First-principles data

## CN6O (space group Pnma), +2.25% biaxial strain in the (001) plane, other dimensions held
rev-vdW-DF2 results
remark: doubtful: the pseudopotential, basis or grid may have caused an error
strain energy Es: 0.198 meV per atom
⟨σ∥⟩ (tension positive): 0.491 GPa